Simulation summary

- gas-phase reaction MoOF4 + Si(NH2)3 → MoOF3 + SiF(NH2)3, second reactant: a molecular model of a K centre, which is a threefold Si with an unpaired electron; surface modeled: silicon nitride: r²SCAN-D4//ωB97X-D3(BJ) (remark: not checked against measurements; the pair has a much lower bound form, so the molecule may stay on the site instead) enthalpy of reaction at 298 K -199.3 kJ mol⁻¹
- the aqueous reaction NH2OH + Si(OH)(OSiH3)3 → Si(ONH2)(OSiH3)3 + H2O, undissociated molecules at 1 mol/L in pure water, no explicit solvent: PBE0-D3(BJ)/SMD//B3LYP-D4 (remark: checked against only a few measurements) ΔG of reaction (25 °C) 14.6 kJ mol⁻¹
- dried non-crystalline SiO2 with strained, surface-exposed Si and free OH at an areal density of 1.4 nm⁻², N atom (bonded to 2 H and C, and to Si of the surface) of intact adsorbed BuNH2, coverage 0.69 per nm²: PBEsol ΔSCF on r²SCAN+rVV10 geometries (remark: not checked against measurements; one small patch, and a learned potential made the glass; the surface is metastable, as it has a lower form) core-level N 1s binding-energy shift (relative to N bonded to 2 H and C in gaseous BuNH2) 2.64 eV
- a-InGaO (In:Ga = 1:1), Ga atom (bonded to 4 O at 1.80 to 1.85 Å), defect-free, quenched sample 4: LAK on r²SCAN geometries (remark: such values missed their lab check; a learned potential made the glass) ⁷¹Ga quadrupole coupling C_Q (eQV_zz/h) -12.8 MHz
- Si–Si bond rupture in aqueous medium with HF as the etching species (silicon represented by the cluster Si(SiH3)3–SiH3), 3 further explicit waters, etchant at 1 mol/L, associative path: ωB97M-V/SMD//B3LYP-D4 (remark: this method missed its lab check) gas-phase electronic term ΔE‡_gas of the Gibbs energy of activation at 25 °C 146.5 kJ mol⁻¹, implicit solvation term in ΔG‡ (25 °C) -52.7 kJ mol⁻¹, ZPE correction to the activation free energy at 25 °C -3.3 kJ mol⁻¹, thermal enthalpy term in the activation free energy at 25 °C 0.0 kJ mol⁻¹, −TΔS‡ at 25 °C 51.6 kJ mol⁻¹
- bond cleavage in gaseous TiCl3I⁻ yielding TiCl2I⁻ and a neutral Cl atom: ωB97M-V//ωB97X-D3(BJ) (remark: not checked against measurements; unsure, as CCSD(T) disagrees) energy of dissociation at 0 K 4.42 eV
- gaseous Rh(allyl), name: (allyl)rhodium: PBE0-D3(BJ)//ωB97X-D3(BJ) (remark: not checked against measurements) vertical ionisation energy (VIE) 6.92 eV, first adiabatic ionization energy 6.86 eV, vertical EA 0.25 eV
- free pair of neutral zinc and iodine atoms, lowest electronic state found, classical scattering by the repulsive part of the potential, by centre-of-mass energy: scalar-relativistic PBE0 (remark: not checked against measurements) diffusion cross section at 100 eV 4.51 Å², diffusion cross section at 300 eV 2.88 Å², diffusion cross section at 1000 eV 1.62 Å², diffusion cross section at 3000 eV 0.848 Å²
- free pair of neutral antimony and lanthanum atoms, lowest electronic state found, relative to the separate atoms: scalar-relativistic LDA (remark: not checked against measurements) E_int at R = 2.4 Å -3.311 eV, E_int at R = 2.6 Å -4.084 eV
- aqueous [Hf(HPO4)(OH)3(H2O)2]⁻, distorted octahedral, singlet, ligand bound by 1 phosphoryl O, protonated at phosphoryl O; ligand, in any protonation state: phosphate: ωB97M-V/SMD//B3LYP-D4 with no outer waters IAO partial charge of Hf 1.70 e, IAO charge on the HPO4 ligand -1.42 e, average IAO charge per water ligand 0.10 e, mean q_IAO per OH ligand -0.49 e, most positive H atomic charge (IAO) 0.427 e
- Si(001)-(2×1) slab with the remaining surface sites passivated by hydrogen, band of the bend of GeH bonded to Ge and Si (the lower in wavenumber of 2 such; one mode per cell) at the reacting site after the step GeH3* → GeH* + H2(g) (at the two atoms of one dimer (Ge-GeH3 and Ge-H)), 2.4 nm² cell: rev-vdW-DF2 (remark: not checked against measurements; the product may have lower forms) infrared band strength per cell for out-of-plane polarisation 0.2 km/mol
- Ru(0001) with one hcp-bound O atom per four top-layer Ru atoms (2×2 periodicity), Cl atom (bonded to 3 Ru of the surface) of reacted TiCl4 (split into Cl3Ti (on O and Ru) and Cl (on Ru)), coverage 0.99 per nm²: r²SCAN on r²SCAN+rVV10 geometries (remark: other products may be lower) ground-state partial charge on Cl from Bader analysis -0.45 e, Bader charge on Cl in the core-hole state, including the charge of the hole -0.02 e, adsorbate Bader electron gain in the core-hole state (overstates charge transfer) 0.61